crystal  space group  system  functional  remark  result
AlN  -  S–vacancy defect pair (S(N)–V(Al)), charge +1, spin 3/2, about Cs symmetry, nucleus: Al with 4 N at 1.88 to 1.90 Å, 1.88 Å from the atom with the most spin  r²SCAN on HSE06 geometries  the ground state is unsure  ²⁷Al quadrupolar coupling constant 3.44 MHz; site spin magnetisation (Voronoi-cell integration) -0.005 electrons
α-Al2O3  R-3c  C on Al's site next to La on Al's site, charge -2, spin 1/2, about C1 symmetry, nucleus: Al with 6 O at 1.78 to 2.05 Å, 2.8 Å from the atom with the most spin  HSE06  -  ²⁷Al quadrupolar coupling constant -4.74 MHz; quadrupole asymmetry parameter 0.84; site spin magnetisation (Voronoi-cell integration) 0.010 electrons; net s-electron spin within the atom's projector augmented-wave sphere 0.004 electrons; atomic p spin population ρp (PAW sphere) 0.006 electrons; d-orbital spin population in the atom's PAW sphere 0.002 electrons